Simulation summary

- GaAlIn2O6 (space group R-3, #148), at 15 gigapascals: rev-vdW-DF2 effective mass of electrons 0.25 m_0
- Al5P4As (space group I-4, #82), (001) biaxial strain, ε = -2%: GGA-PBEsol effective mass of electrons 0.32 m_0
- MnTiO3 (space group R3c), -1.5% biaxial strain in the (0001) plane: r²SCAN (remark: doubtful) effective mass of electrons 2.38 m_0
- As4Se3S3, two-dimensional structure, +4% uniaxial strain along the shortest lattice vector: GGA-PBEsol effective mass of electrons 0.92 m_0
- Rb2S3 (space group Cmc2_1, #36), (100) biaxial strain, ε = +0.5%: LDA (remark: doubtful: the differences between the cells may be largely numerical noise or rounding) effective mass of electrons 0.63 m_0
- BaPbMn2O6 (space group P-6m2): GGA-PBE effective mass of electrons 0.93 m_0
- Ga3PAs2 (space group Cm, #8), +2.4% [001] uniaxial strain, lateral dimensions fixed: PBE+D3(BJ) effective mass of electrons 0.04 m_0
- ZrOS (space group P2_13, #198): GGA-PBE (remark: doubtful: the k-points may have missed a band edge, or a crossing of bands) effective mass of electrons 0.91 m_0
- In3GaSe3S (space group P3m1), -1.5% biaxial strain in the (0001) plane: PBE+D3 effective mass of electrons 0.11 m_0
- Ge5SiP6, two-dimensional structure, in-plane εxx = εyy = +2.4%: GGA-PBEsol effective mass of electrons 0.26 m_0
- GeSi2N4 (space group Pm, #6), (010) biaxial strain, ε = -1.5%: GGA-PBE effective mass of electrons 0.42 m_0
- Zn3V2O8 (space group Cmce), +2.4% biaxial strain in the (100) plane, other dimensions held: GGA-PBE (remark: doubtful) effective mass of electrons 3.39 m_0
- Mo2W2S7Se (space group Pm, #6), (001) biaxial strain, ε = -1.5%: PBE+D3(BJ) (remark: doubtful) effective mass of electrons 0.59 m_0
- Pb2HfTiO6 (space group Imm2): GGA-PBEsol effective mass of electrons 0.85 m_0
- Sn2Ge2SeTe3 (space group Cm, #8), uniaxial strain ∥ [001]: -0.75%: GLLB-SC (remark: doubtful) effective mass of electrons 0.22 m_0
- Mo2Se3Te (space group P3m1, #156), (0001) biaxial strain, ε = +0.75%: r²SCAN (remark: doubtful) effective mass of electrons 0.55 m_0
- Al6Se5S, sheet: LDA (remark: doubtful) effective mass of electrons 0.46 m_0
- Ga2InP3 (space group P3m1), -2.25% biaxial strain in the (0001) plane: GGA-PBEsol effective mass of electrons 0.10 m_0
- AlGa5P2As4 (space group R3, #146): GGA-PBE effective mass of electrons 0.07 m_0
- Ga5InP3As3 (space group P3m1, #156), at 3 gigapascals: r²SCAN effective mass of electrons 0.20 m_0
- Ruddlesden–Popper Ti3La2Na2O10, at 4 gigapascals: GGA-PBEsol effective mass of electrons 0.57 m_0
- ZrHfGe2O8 (space group I-4, #82): AM05 effective mass of electrons 0.78 m_0
- HfTi3O8 (space group C222): GFN1-xTB (tight binding) (remark: doubtful) effective mass of electrons 1.19 m_0
- hexagonal InGaO3 (space group P63/mmc): r²SCAN effective mass of electrons 0.22 m_0
- ScLa3O6 (space group Cm, #8): BLYP+D3(BJ)-ATM (remark: doubtful) effective mass of electrons 3.04 m_0
- CaVAsO6 (space group Cm), +1% biaxial strain in the (001) plane, other dimensions held: GGA-PBEsol (remark: doubtful) effective mass of electrons 4.58 m_0
- Bi2BaTe4, two-dimensional structure, fixed PbBi2Te4 cell: GGA-PBEsol effective mass of electrons 0.11 m_0
- MgZnO2 (space group Cm): LDA effective mass of electrons 0.25 m_0
- HfCaSc2O6 (space group R-3, #148), at 3 gigapascals: rSCAN (remark: doubtful) effective mass of electrons 1.41 m_0
- Hf2Zr2SrBa3O12 (space group I4mm, #107): r²SCAN effective mass of electrons 0.52 m_0
- wurtzite BP: GGA-PBEsol effective mass of electrons 0.34 m_0; vs measured: BP (zincblende, F-43m): electron mass = 0.67 m_e (300 K)
- BaSr2Ti3O9 (space group P4/mmm), -1.5% uniaxial strain along [110]: LAK effective mass of electrons 0.63 m_0